When Bi substituting for Se (site 2 of 2) in CdZnSeTe in I212121 (1 in 8) is calculated with LDA (remark: doubtful), the cell spin magnetic moment is 0.181 μ_B and the maximum local spin moment is 0.057 μ_B.